Simulation summary

## BaV3O8 in P21/m
DFT-PBEsol results
maximum spin magnetic moment on a single atom: 0.567 μ_B

## SrHBr2 in Pm, No. 6
RPA@r2SCAN results
E_form: -1.89 eV/atom

## YGe2TaO8 in I-4, No. 82, neutral Ge vacancy (V_Ge) (site 2 of 2), 24-site supercell
hybrid DFT (HSE06) results
mean outward relaxation of the nearest neighbours around the defect: 0.174 Å
largest displacement magnitude among host-lattice atoms: 0.205 Å

## (001) CoRh surface in P2/m, No. 10, thickness t = 12.6 Å
DFT (LDA) results
remark: doubtful: it includes the strain energy of another functional's geometry
γ_surf: 2.77 J m-2

## Al6Ir5 in C2/m, No. 12, Cd dopant on an Al site (Cd_Al) (12-fold site), site fraction 1/18
HISS results
average DOS within approximately ±0.4 eV of the Fermi level: 0.183 states/eV per atom

## (110) InPd8 surface in I4/mmm, No. 139, thickness t = 5.9 Å
BEEF-vdW results
theoretical E_gap: 0.00 eV

## (010) VNbO5 surface in P21/m, No. 11, thickness t = 3.7 Å
HISS results
theoretical direct band gap: 4.631 eV

## (100) ScYSb surface in P4/nmm, No. 129, thickness t = 6.4 Å
MS-PBEl results
E_vac − E_F: 3.38 eV

## chalcopyrite magnesium germanium arsenide, Be dopant on a Mg site (Be_Mg), site fraction 1/10
HSEsol results
theoretical widest DOS gap near the Fermi level E_F: 1.543 eV
theoretical gap between the highest occupied and lowest unoccupied levels: 1.543 eV

## Tl2Pd in I4/mcm, No. 140, Li dopant on a Pd site (Li_Pd), site fraction 1/8
PET-OMat-S (machine-learned potential) results
substitutional energy: -0.12 eV

## Ru4RhAl5, (110) film, about 9 Å thick ({310} on the underlying cubic axes), with Pt for the outermost Al
DFT (r2SCAN) results
theoretical E_gap: 0.00 eV

## BiAg3Rb2CsSb in R3m, No. 160
hybrid DFT (HSE06) results
volume per atom: 36.6 Å3/atom